SevenNet-0 (machine-learned potential) gives a (100)-oriented surface of GeTiO4 [Cmmm] (9.7 Å film) a surface energy of 0.60 J m-2.
LDA gives the (11-20) surface of AgAl [R-3m] (4.4 Å film) a surface energy of 1.26 J m-2.
PBEsol+SOC predicts that a (10-10)-oriented surface of Re2C [P6_3/mmc] (9.9 Å film) (remark: doubtful: it includes the strain energy of another functional's geometry) has a surface energy of 3.90 J m-2.
PET-OMat-S (machine-learned potential) predicts that a (10-10)-oriented surface of wurtzite InP (14.6 Å film) has a surface energy of 0.51 J m-2. Experimentally, InP (F-43m) has a surface energy of 0.86 J/m² (single crystal, (110) face, indentation bend fracture).
PBE gives the (100) surface of YSc2InN4 [I-4m2] (11.6 Å film) (remark: doubtful: it includes the strain energy of another functional's geometry) a surface energy of 0.87 J m-2.
PBE predicts that a (100)-oriented surface of PtCo2Ir [I-4m2] (3.7 Å film) (remark: doubtful: it includes the strain energy of another functional's geometry) has a surface energy of 2.59 J m-2.
PET-OMat-S (machine-learned potential) predicts that a (001)-oriented surface of Co2GeSi [P2_1] (9.1 Å film) has a surface energy of 1.73 J m-2.
vdW-DF gives a (001)-oriented surface of rock-salt ZrN [Fm-3m] (11.5 Å film) (remark: doubtful: it includes the strain energy of another functional's geometry) a surface energy of 1.44 J m-2.